DFT results

Y6C2OSe3 (C2/m) by r2SCAN meta-GGA => lightness (L*) 59, a* value -6, CIELAB b* 2, CIELAB chroma 6
PdGe4 (Ccce) by r2SCAN meta-GGA => lightness (L*) 86, a* value -1, CIELAB b* -2, CIELAB chroma 2
In4AuSr5 (P4/mmm) by r2SCAN meta-GGA => lightness (L*) 80, a* value 5, CIELAB b* 2, CIELAB chroma 5
Ir9Y2La (R-3m) by r2SCAN meta-GGA => lightness (L*) 84, a* value 0.00, CIELAB b* 5, CIELAB chroma 5
CuPtCa4 (C2/c) by r2SCAN meta-GGA => lightness (L*) 86, a* value -5, CIELAB b* 16, CIELAB chroma 17
In2AgSc (P4/mmm) by r2SCAN meta-GGA => lightness (L*) 80, a* value -2, CIELAB b* 6, CIELAB chroma 7
IrSr2 (C2/m) by r2SCAN meta-GGA => lightness (L*) 70, a* value 1, CIELAB b* -2, CIELAB chroma 2
Ga3Ir4Fe (P4/mmm) by r2SCAN meta-GGA => lightness (L*) 75, a* value 0.00, CIELAB b* -1, CIELAB chroma 1
Cu3SiS4 (I-42m) by r2SCAN meta-GGA => lightness (L*) 45, a* value 1, CIELAB b* -10, CIELAB chroma 10
FeB-type thorium monosilicide by r2SCAN meta-GGA => lightness (L*) 80, a* value 0.00, CIELAB b* 7, CIELAB chroma 7
Ga2AgPdSc4 (R-3m) by r2SCAN meta-GGA => lightness (L*) 71, a* value 0.00, CIELAB b* 4, CIELAB chroma 4
Cu2Mg2Y (I4/mmm) by r2SCAN meta-GGA => lightness (L*) 84, a* value 0.00, CIELAB b* 7, CIELAB chroma 7
AuAlSn (C2/m) by r2SCAN meta-GGA => lightness (L*) 89, a* value -1, CIELAB b* 1, CIELAB chroma 1
Sc3IrCu2 (P-3m1) by r2SCAN meta-GGA => lightness (L*) 71, a* value -1, CIELAB b* 11, CIELAB chroma 11
Al4Au3Ca2Ge2 (Cmmm) by r2SCAN meta-GGA => lightness (L*) 70, a* value 11, CIELAB b* -1, CIELAB chroma 11
RhNi2Te4 (P-1) by r2SCAN meta-GGA => lightness (L*) 77, a* value 0.00, CIELAB b* 3, CIELAB chroma 3
Ho3Ir2Ge3 (Cmcm) by r2SCAN meta-GGA => lightness (L*) 70, a* value 6, CIELAB b* -1, CIELAB chroma 6
Pd6Ag2P (Fm-3m) by r2SCAN meta-GGA => lightness (L*) 75, a* value 10, CIELAB b* 4, CIELAB chroma 11
Ga3Pt4PdY2 (P-4m2) by r2SCAN meta-GGA => lightness (L*) 77, a* value 3, CIELAB b* 6, CIELAB chroma 6
PtTa2Se2S4 (C2/m) by r²SCAN+rVV10 => lightness (L*) 63, a* value -1, CIELAB b* -2, CIELAB chroma 2
PdIrY2C (P4/mmm) by r2SCAN meta-GGA => lightness (L*) 72, a* value 1, CIELAB b* 7, CIELAB chroma 7
Al2LaBa2P4 (C2/m) by r²SCAN+rVV10 => lightness (L*) 61, a* value 1, CIELAB b* -3, CIELAB chroma 3
BiPt2Ca8 (C2/m) by r2SCAN meta-GGA => lightness (L*) 75, a* value 4, CIELAB b* 8, CIELAB chroma 9
ScNi6Si4 (P-6m2) by r2SCAN meta-GGA => lightness (L*) 75, a* value 0.00, CIELAB b* 5, CIELAB chroma 5